Computed values

crystal & case & method & remark & result \\
\hline
low-density amorphous InGaZnO$_4$ (5.24 g/cm³) & O atom (of a hydroxyl; neighbours In at 2.12 Å (which has 5 O), In at 2.19 Å (6 O); H at 0.969 Å; 0.97 Å from the defect) at an O vacancy holding two H (charge +2; as one H on metal and a hydroxyl; the missing O was bonded to 2 In and 1 Ga; nearest metals Ga at 1.8 Å, In at 2.3 Å, In at 2.4 Å, Ga at 3.2 Å and In at 3.4 Å) & LAK on r²SCAN geometries & such values missed their lab check; a learned potential made the glass; the sign means little, as η is near 1 & ¹⁷O NMR quadrupolar coupling parameter C_Q -6.91 MHz; EFG asymmetry parameter η 0.97 \\
glassy SiO$_2$ of low density & one Kr atom, bottleneck of one cell, ring = 8 Si + 8 O, d(bottleneck center–nearest atom) = 2.36 Å in the unperturbed host, guest–host d$_{min}$ = 2.78 Å for Kr···O & r²SCAN on r²SCAN+rVV10 geometries & not checked against measurements; the glass is a bond-switching model & permeation barrier (highest point on the lowest-barrier path through the glass, relative to the free gas) 1.28 eV; migration barrier from the lowest-energy site to the highest saddle point on the most favorable path through the glass 1.35 eV \\